An unsupported nanowire of diameter 0.56 nm with its axis along [111], made of Ag (metallic silver) [Fm-3m] (10 atoms per repeat) was studied in RPBE on rescaled r2SCAN geometries (remark: not checked against measurements; partly reconstructed from the ideal cut), where its energy per atom relative to the bulk crystal at 0 K equals 0.549 eV atom⁻¹ and its excess energy per unit nominal surface area at 0 K equals 0.67 J/m².
An isolated 0.62 nm thick (010) slab of TiSi2 (titanium disilicide) [Fddd] (with a the shortest axis and c the longest, 9 atomic layers, both faces Si-terminated and cut 0.72 Å above the next Ti layer) was studied in PBEsol on rescaled r2SCAN geometries (remark: not checked against measurements), where its energy per atom relative to the bulk crystal at 0 K equals 0.596 eV atom⁻¹ and its excess energy per unit nominal surface area at 0 K equals 2.13 J/m².
An isolated 0.7 nm thick (110) slab of TiAl (titanium monoaluminide) [P4/mmm] (indices of the four-atom cell, 5 atomic layers, both faces Al-terminated) was studied in DFT (r2SCAN) (remark: not checked against measurements; magnetic here, unlike the bulk, perhaps spuriously), where its E − E_bulk per atom (0 K, μ of excess atoms set to that of metallic Al) equals 0.384 eV atom⁻¹ and its 0 K surface excess energy per nominal area with a metallic Al reservoir for off-stoichiometric atoms equals 1.35 J/m².
An isolated 1.95 nm thick (001) slab of MoSi2 (moly disilicide) [I4/mmm] (15 atomic layers, both faces Si-terminated and cut 1.29 Å above the next Mo layer) was studied in PBEsol on rescaled r2SCAN geometries (remark: not checked against measurements), where its energy per atom relative to the bulk crystal at 0 K equals 0.224 eV atom⁻¹ and its excess energy per unit nominal surface area at 0 K equals 2.63 J/m².
A free-standing 1.87 nm thick (101) film of CuAl2 [I4/mcm] (30 atomic layers, both faces Al-terminated and cut 0.34 Å above the next Cu layer) was studied in DFT (r2SCAN) (remark: not checked against measurements), where its energy per atom relative to the bulk crystal at 0 K equals 0.118 eV atom⁻¹ and its excess energy per unit nominal surface area at 0 K equals 1.23 J/m².
Within r2SCAN on rescaled PBEsol geometries, an unsupported nanowire of diameter 0.58 nm with its axis along [0001], made of Co (cobalt metal) [P63/mmc] (10 atoms per repeat) (remark: not checked against measurements) is found to have an energy per atom relative to the bulk crystal at 0 K of 1.247 eV atom⁻¹ and an excess energy per unit nominal surface area at 0 K of 2.74 J/m².
Within PBEsol on rescaled r2SCAN geometries, a free-standing 1.82 nm thick (111) film of IrAl [Pm-3m] (21 atomic layers, both faces Al-terminated) (remark: not checked against measurements) is found to have an E − E_bulk per atom (0 K, μ of excess atoms set to that of metallic Al) of 0.135 eV atom⁻¹ and a 0 K surface excess energy per nominal area with a metallic Al reservoir for off-stoichiometric atoms of 1.46 J/m².
Within PBEsol on rescaled r2SCAN geometries, an isolated 0.77 nm thick (111) slab of RhAl (rhodium aluminide) [Pm-3m] (9 atomic layers, both faces Al-terminated) (remark: not checked against measurements) is found to have an E − E_bulk per atom (0 K, μ of excess atoms set to that of metallic Al) of 0.356 eV atom⁻¹ and a 0 K surface excess energy per nominal area with a metallic Al reservoir for off-stoichiometric atoms of 1.68 J/m².